{"formula": "HfZrTi2O8", "sg": "C222", "xc": "PBE", "avg. distance from Hf to its 6 NNs [Å]": 2.073}